r2SCAN predicts that HfZrC2 [R-3m] has a √⟨v_F²⟩ of 6.96 10⁵ m/s, an ωp,a of 3.47 eV, a Drude plasma frequency for E ∥ b of 3.47 eV and a plasma frequency ωp along c of 3.49 eV.
r2SCAN+rVV10 predicts that orthorhombic Hf₂Si₃ [Pmmn, #59] has a magnetic moment per atom of 0.00 μB per atom.
r2SCAN predicts that tetragonal Be₂GeSiN₄ [I-4, #82] has a volume per atom of 8.8 Å³/atom.
Boltzmann equation in r2SCAN gives monoclinic Cu₂CdGeSe₂S₂ [C2, #5] a relative coherence contribution to the lattice thermal conductivity at room temperature (BTE, r2SCAN) of 2.70 %, an anisotropy factor κ_lat(max)/κ_lat(min) at room temperature from the BTE with the r2SCAN meta-GGA of 1.13, a worst-direction phonon thermal conductivity kph at room temperature (Boltzmann transport, r2SCAN) of 3.45 W m⁻¹ K⁻¹, a mean fractional phonon linewidth at room temperature from r²SCAN Boltzmann transport calculations of 3.31 % and a mean phonon thermal conductivity at room temperature calculated with the r2SCAN functional of 3.7 W m⁻¹ K⁻¹.
PBEsol gives Tb2MgGe2H [P4/mbm] a volume per atom of 17.9 Å³/atom.
r2SCAN+rVV10 gives rhombohedral Sr₄Ga₈Ge₁₅ [R3, #146] a magnetic moment per atom of 0.00 μB per atom.
r2SCAN gives tetragonal Cd₂PI [I-42d, #122] a K0 of 35 GPa.
r2SCAN's bands fitted to HSE06's (with spin-orbit coupling) gives CuZnAuSiTe4 [I-4] a HSE06+SOC band gap of the bands used of 1.20 eV.
r2SCAN predicts that KNaBaGa2O2N2 [P2/m] has a ρ_calc of 4.91 g/cm^3 and an energy of cohesion of 4.02 eV per atom.
r2SCAN gives an orthorhombic BaAg₈(150) slab [Cmcm, #63] a surface energy per unit area of 0.75 J m⁻².
r2SCAN predicts that a tetragonal Sn₄O₇(100) slab [P4₂/m, #84] has an E_vac − E_VBM of 6.11 eV.
r2SCAN+U with independent particles and HSE06's gap predicts that rhombohedral Ni₃SiO₆ [R3, #146] (gap: HSE06, wavelength: 589, thickness: 500) has a variation of the optical absorption onset with polarisation of 0.00 eV, an α at λ = 589 nm of 0.00 per μm, a theoretical maximum solar cell efficiency for a film 500 nm thick of 14.9 % and a high-frequency dielectric constant ε∞ in the independent-particle approximation of 6.90.